Computed values

- AlCdCu4 (#12), fixed Cu4ZnAl cell: HSE06 density of electronic states g(E) within roughly 0.2 eV on either side of the Fermi level 0.212 states/eV per atom
- titanium tritelluride (#123), under biaxial strain of +2% in the (110) plane, other dimensions fixed: HSE06 density of electronic states g(E) within roughly 0.2 eV on either side of the Fermi level 0.286 states/eV per atom, electron spin polarization in an energy window around E_F 22.46 %, largest local magnetic moment (spin contribution) 1.633 μB
- As2Ga5NP2 (#160), fixed Al5NP2As2 cell: PBEsol density of electronic states g(E) within roughly 0.2 eV on either side of the Fermi level 0.068 states/eV per atom
- Co4FeZr (#216), -3.6% (001) biaxial strain: GAM density of electronic states g(E) within roughly 0.2 eV on either side of the Fermi level 1.059 states/eV per atom, electron spin polarization in an energy window around E_F -66.55 %, largest local magnetic moment (spin contribution) 2.911 μB
- FeRhZr2 (#123): PBEsol density of electronic states g(E) within roughly 0.2 eV on either side of the Fermi level 0.689 states/eV per atom, mean carrier speed at the Fermi energy 4.017 10⁵ m/s, electron spin polarization in an energy window around E_F 31.80 %, largest local magnetic moment (spin contribution) 1.054 μB, ΔE relative to Cmmm -15.43 meV atom⁻¹
- La3IrNi2Pb3 (P-62m): PBEsol density of electronic states g(E) within roughly 0.2 eV on either side of the Fermi level 0.493 states/eV per atom
- Ni4Pd3 (#139): PBEsol density of electronic states g(E) within roughly 0.2 eV on either side of the Fermi level 1.492 states/eV per atom, electron spin polarization in an energy window around E_F -70.31 %, largest local magnetic moment (spin contribution) 0.760 μB
- Zr3Mo5 (Im-3m): LDA (VWN) density of electronic states g(E) within roughly 0.2 eV on either side of the Fermi level 1.258 states/eV per atom
- In2Te (#42): vdW-DF3-opt1 density of electronic states g(E) within roughly 0.2 eV on either side of the Fermi level 0.302 states/eV per atom, mean carrier speed at the Fermi energy 6.713 10⁵ m/s
- rock-salt NbC (Fm-3m), +3.38% shear strain between [110] and [001]: WC (remark: doubtful: the differences between the cells may be largely numerical noise or rounding) density of electronic states g(E) within roughly 0.2 eV on either side of the Fermi level 0.362 states/eV per atom, mean carrier speed at the Fermi energy 8.035 10⁵ m/s
- Ir2Te (#194), fixed Pt2Te cell: r2SCAN density of electronic states g(E) within roughly 0.2 eV on either side of the Fermi level 1.165 states/eV per atom
- Cu4AgAl5 (P4/mmm): MVS density of electronic states g(E) within roughly 0.2 eV on either side of the Fermi level 0.283 states/eV per atom